Computed values

## NaSbSeS (space group P2/m)
LAK results
E_onset (α = 10 μm⁻¹): 2.044 eV
R(589 nm): 35.36 %
n(589 nm): 3.865
imaginary part of the refractive index at 589 nm: 0.498
n(193 nm): 0.921
imaginary part of the refractive index at 193 nm: 2.232

## (100) NbK2FrO4 surface (space group I-42m), 9.7 Å thick layer
HISS results
VBM depth below vacuum: 6.90 eV